HSE06 + Boltzmann transport with a constant mean free path run on SrCd2Ga2 [I4/mmm], structure optimized with r2SCAN (remark: the same calculation in r2SCAN missed its lab check) finished: normal Hall coefficient at 295 K (low field along a, negative for n-type conduction) = 2.21 ×10⁻¹⁰ m³/C, low-field ordinary Hall coeff. (295 K, B ∥ c, n-type negative) = 1.17 ×10⁻¹⁰ m³/C, direction-averaged initial slope dρ_H/dB of the ordinary Hall resistivity at 295 K (negative if electron-like) = 1.86 ×10⁻¹⁰ m³/C
r2SCAN + SOC + Boltzmann transport with a constant relaxation time run on Lu5Ge3C [P6_3/mcm], structure optimized with r2SCAN (remark: the same calculation in r2SCAN missed its lab check on Hall coefficients for a constant mean free path; so anisotropic that a polycrystal's value can lie far from the mean) finished: normal Hall coefficient at 295 K (low field along a, negative for n-type conduction) = 10.9 ×10⁻¹⁰ m³/C, low-field ordinary Hall coeff. (295 K, B ∥ c, n-type negative) = -8.89 ×10⁻¹⁰ m³/C, direction-averaged initial slope dρ_H/dB of the ordinary Hall resistivity at 295 K (negative if electron-like) = 4.30 ×10⁻¹⁰ m³/C
HSE06 + Boltzmann transport with a constant relaxation time run on B20 CoSi [P213], r2SCAN structure (remark: the same calculation in r2SCAN missed its lab check on Hall coefficients for a constant mean free path; its Fermi surface is small, so slight doping could change this greatly; may not be converged) finished: ordinary Hall effect (OHE) coefficient at 295 K (weak field, negative for electrons) = -522 ×10⁻¹⁰ m³/C
HSE06 + Boltzmann transport with a constant mean free path run on B33 nickel titanium [Cmcm], relaxed using the r2SCAN functional, a the shortest axis and b the longest (remark: the same calculation in r2SCAN missed its lab check) finished: normal Hall coefficient at 295 K (low field along a, negative for n-type conduction) = -5.66 ×10⁻¹⁰ m³/C, weak-field ordinary Hall coefficient at 295 K with the magnetic field along the b axis = 1.49 ×10⁻¹⁰ m³/C, low-field ordinary Hall coeff. (295 K, B ∥ c, n-type negative) = -5.16 ×10⁻¹⁰ m³/C, direction-averaged initial slope dρ_H/dB of the ordinary Hall resistivity at 295 K (negative if electron-like) = -3.11 ×10⁻¹⁰ m³/C
LAK + Boltzmann transport with a constant mean free path run on tetragonal Ni12P5, structure optimized with r2SCAN (remark: the same calculation in r2SCAN missed its lab check) finished: normal Hall coefficient at 295 K (low field along a, negative for n-type conduction) = 0.519 ×10⁻¹⁰ m³/C, low-field ordinary Hall coeff. (295 K, B ∥ c, n-type negative) = 0.341 ×10⁻¹⁰ m³/C, direction-averaged initial slope dρ_H/dB of the ordinary Hall resistivity at 295 K (negative if electron-like) = 0.460 ×10⁻¹⁰ m³/C
r2SCAN + Boltzmann transport with a constant mean free path run on B2 YIn [Pm-3m], structure optimized with r2SCAN (remark: this method missed its lab check) finished: ordinary Hall effect (OHE) coefficient at 295 K (weak field, negative for electrons) = -6.12 ×10⁻¹⁰ m³/C
LAK + Boltzmann transport with a constant mean free path run on AuBe5 [F-43m], r2SCAN structure (remark: the same calculation in r2SCAN missed its lab check) finished: ordinary Hall effect (OHE) coefficient at 295 K (weak field, negative for electrons) = -1.43 ×10⁻¹⁰ m³/C
r2SCAN + Boltzmann transport with a constant mean free path run on HfIrSn [P-62m], structure optimized with r2SCAN (remark: this method missed its lab check; so anisotropic that a polycrystal's value can lie far from the mean; numerically unsure, as it hardly conducts in one direction) finished: normal Hall coefficient at 295 K (low field along a, negative for n-type conduction) = 20.0 ×10⁻¹⁰ m³/C, low-field ordinary Hall coeff. (295 K, B ∥ c, n-type negative) = 86.3 ×10⁻¹⁰ m³/C, direction-averaged initial slope dρ_H/dB of the ordinary Hall resistivity at 295 K (negative if electron-like) = 42.1 ×10⁻¹⁰ m³/C
LAK + Boltzmann transport with a constant relaxation time run on SrAg [Pnma], r2SCAN structure, axes b < c < a (remark: the same calculation in r2SCAN missed its lab check on Hall coefficients for a constant mean free path) finished: normal Hall coefficient at 295 K (low field along a, negative for n-type conduction) = 3.66 ×10⁻¹⁰ m³/C, weak-field ordinary Hall coefficient at 295 K with the magnetic field along the b axis = -0.825 ×10⁻¹⁰ m³/C, low-field ordinary Hall coeff. (295 K, B ∥ c, n-type negative) = 1.95 ×10⁻¹⁰ m³/C, direction-averaged initial slope dρ_H/dB of the ordinary Hall resistivity at 295 K (negative if electron-like) = 1.59 ×10⁻¹⁰ m³/C
LAK + Boltzmann transport with a constant mean free path run on Hf2CuSb3 [P-4m2], r2SCAN structure (remark: the same calculation in r2SCAN missed its lab check; a component's sign depends on the scattering that is assumed; so anisotropic that a polycrystal's value can lie far from the mean) finished: normal Hall coefficient at 295 K (low field along a, negative for n-type conduction) = -0.780 ×10⁻¹⁰ m³/C, low-field ordinary Hall coeff. (295 K, B ∥ c, n-type negative) = 2.97 ×10⁻¹⁰ m³/C, direction-averaged initial slope dρ_H/dB of the ordinary Hall resistivity at 295 K (negative if electron-like) = 0.470 ×10⁻¹⁰ m³/C
PBEsol + Boltzmann transport with a constant relaxation time run on 1T-platinum ditelluride, structure optimized with r2SCAN (remark: the same calculation in r2SCAN missed its lab check on Hall coefficients for a constant mean free path; without dispersion, so weakly bound layers or chains may lie too far apart) finished: normal Hall coefficient at 295 K (low field along a, negative for n-type conduction) = -6.60 ×10⁻¹⁰ m³/C, low-field ordinary Hall coeff. (295 K, B ∥ c, n-type negative) = -6.88 ×10⁻¹⁰ m³/C, direction-averaged initial slope dρ_H/dB of the ordinary Hall resistivity at 295 K (negative if electron-like) = -6.70 ×10⁻¹⁰ m³/C
r2SCAN + SOC + Boltzmann transport with a constant relaxation time run on SrPd3O4 [Pm-3n], structure optimized with r2SCAN (remark: the same calculation in r2SCAN missed its lab check on Hall coefficients for a constant mean free path; it has a gap, or nearly one, in some functional, so may be no metal) finished: ordinary Hall effect (OHE) coefficient at 295 K (weak field, negative for electrons) = -9.12 ×10⁻¹⁰ m³/C
PBEsol + Boltzmann transport with a constant mean free path run on LuIrSi [Pnma], r2SCAN structure, axes b < a < c (remark: the same calculation in r2SCAN missed its lab check; the mean Hall coefficient's sign depends on the scattering that is assumed) finished: normal Hall coefficient at 295 K (low field along a, negative for n-type conduction) = 3.49 ×10⁻¹⁰ m³/C, weak-field ordinary Hall coefficient at 295 K with the magnetic field along the b axis = 1.41 ×10⁻¹⁰ m³/C, low-field ordinary Hall coeff. (295 K, B ∥ c, n-type negative) = -8.51 ×10⁻¹⁰ m³/C, direction-averaged initial slope dρ_H/dB of the ordinary Hall resistivity at 295 K (negative if electron-like) = -1.21 ×10⁻¹⁰ m³/C
LAK + Boltzmann transport with a constant relaxation time run on SrZnSb2 [Pnma], structure optimized with r2SCAN, axes chosen so that a > c > b (remark: the same calculation in r2SCAN missed its lab check on Hall coefficients for a constant mean free path; without dispersion, so weakly bound layers or chains may lie too far apart; its Fermi surface is small, so slight doping could change this greatly) finished: normal Hall coefficient at 295 K (low field along a, negative for n-type conduction) = 1020 ×10⁻¹⁰ m³/C, weak-field ordinary Hall coefficient at 295 K with the magnetic field along the b axis = -70.1 ×10⁻¹⁰ m³/C, low-field ordinary Hall coeff. (295 K, B ∥ c, n-type negative) = 7.63 ×10⁻¹⁰ m³/C, direction-averaged initial slope dρ_H/dB of the ordinary Hall resistivity at 295 K (negative if electron-like) = 318 ×10⁻¹⁰ m³/C
r2SCAN + Boltzmann transport with a constant mean free path run on Zr2Zn [I4/mmm], structure optimized with r2SCAN (remark: this method missed its lab check; the lattice has imaginary phonons at 295 K in one or more functionals) finished: normal Hall coefficient at 295 K (low field along a, negative for n-type conduction) = -1.67 ×10⁻¹⁰ m³/C, low-field ordinary Hall coeff. (295 K, B ∥ c, n-type negative) = -1.22 ×10⁻¹⁰ m³/C, direction-averaged initial slope dρ_H/dB of the ordinary Hall resistivity at 295 K (negative if electron-like) = -1.52 ×10⁻¹⁰ m³/C
r2SCAN + Boltzmann transport with a constant relaxation time run on V3PN [Cmcm], r2SCAN structure, axes a < c < b (remark: this method missed its lab check on Hall coefficients for a constant mean free path) finished: normal Hall coefficient at 295 K (low field along a, negative for n-type conduction) = -1.53 ×10⁻¹⁰ m³/C, weak-field ordinary Hall coefficient at 295 K with the magnetic field along the b axis = -3.04 ×10⁻¹⁰ m³/C, low-field ordinary Hall coeff. (295 K, B ∥ c, n-type negative) = -4.32 ×10⁻¹⁰ m³/C, direction-averaged initial slope dρ_H/dB of the ordinary Hall resistivity at 295 K (negative if electron-like) = -2.96 ×10⁻¹⁰ m³/C